| formula | space group | case | theory | remark | isotropic ⁹¹Zr HFCC [MHz] |
|---|---|---|---|---|---|
| monoclinic zirconia | P2_1/c | vacant O site, charge -1, spin 1/2, on the O site with 4 Zr at a mean 2.21 Å, about C1 symmetry, nucleus: Zr with 6 O at 2.03 to 2.32 Å, 3.31 Å from the atom with the most spin | hybrid DFT (HSE06) | hardly checked against measurements for such a metal; much of the isotropic part may be the PAW potential's error; the isotropic part is numerically unsure by about 3 MHz; the orbital term is left out, and may be large; the isotropic part lacks core polarization | 10.8 |